First-principles data

We ran LDA on ThSi2-type barium digermanide and found that its density of states within about 0.2 eV of the Fermi level is 0.341 states/eV per atom. When CoGa5U (space group #123) is calculated with HISS, the density of states within about 0.2 eV of the Fermi level is 0.393 states/eV per atom. We ran PBEsol+SOC on Al3Au3ScZr2 (space group #38) (on the lattice of ScZr2Cu3Al3) and found that its density of states within about 0.2 eV of the Fermi level is 0.388 states/eV per atom. When dihafnium silicide (space group #140) (+3% uniaxial strain along [100]) is calculated with HSE06, the density of states within about 0.2 eV of the Fermi level is 0.238 states/eV per atom. We ran PBEsol on L12 InPt3 (space group #221) (-1.6% uniaxial strain along [110]) and found that its density of states within about 0.2 eV of the Fermi level is 0.737 states/eV per atom, its mean Fermi velocity is 3.987 10⁵ m/s, its energy relative to the unstrained cell is 3.062 meV/atom and its uniaxial stress, positive in tension is -4.015 GPa. When AsIn2N (space group #160) (on the lattice of In2NSb) is calculated with vdW-DF-cx, the density of states within about 0.2 eV of the Fermi level is 0.287 states/eV per atom. We ran PBEsol on Co2Ga2HfIr2Ti (space group #115) (on the lattice of HfMnIr2Co2Ga2) and found that its density of states within about 0.2 eV of the Fermi level is 0.480 states/eV per atom, its spin polarisation near the Fermi level is 29.76 %, its largest spin moment on one atom is 0.827 μB, its magnetocrystalline anisotropy (positive for an easy axis) is -0.080 meV/atom, its magnetocrystalline anisotropy per volume (positive for an easy axis) is -0.953 MJ/m³ and its orbital moment of the most magnetic element is 0.006 μB. When Al6CoCu3 (space group #156) is calculated with WC, the density of states within about 0.2 eV of the Fermi level is 0.189 states/eV per atom. When Al6TiW2 (space group #21) (at 6 GPa) is calculated with PBEsol+SOC, the density of states within about 0.2 eV of the Fermi level is 0.771 states/eV per atom. When Al4Pt2Ti (space group #166) is calculated with PBEsol, the density of states within about 0.2 eV of the Fermi level is 0.579 states/eV per atom, the spin polarisation near the Fermi level is 54.24 % and the largest spin moment on one atom is 0.483 μB. We ran optB88-vdW on Nb5W4Ta (space group P4/mmm) and found that its density of states within about 0.2 eV of the Fermi level is 0.798 states/eV per atom. We ran r²SCAN on AgCdY (space group #12) (on the lattice of YAgAl) and found that its density of states within about 0.2 eV of the Fermi level is 0.735 states/eV per atom. When Al4AsNSb2 (space group #156) is calculated with r²SCAN, the density of states within about 0.2 eV of the Fermi level is 0.130 states/eV per atom. When HfSTe5Zr2 (space group #8) (-0.5% biaxial strain in the (001) plane) is calculated with r²SCAN+rVV10, the density of states within about 0.2 eV of the Fermi level is 0.179 states/eV per atom. We ran LDA on B2 AlIr (+1.5% uniaxial strain along [001], other dimensions held) (remark: doubtful: the average over energy may be far from the value at the Fermi level itself, and can even change the other way) and found that its density of states within about 0.2 eV of the Fermi level is 0.351 states/eV per atom. When Nb2Pd4InGa (space group Pmmm) (+2.25% shear strain between [001] and [100]) is calculated with r²SCAN, the density of states within about 0.2 eV of the Fermi level is 0.612 states/eV per atom, the energy relative to the unstrained cell is 2.323 meV/atom and the shear stress is 2.049 GPa.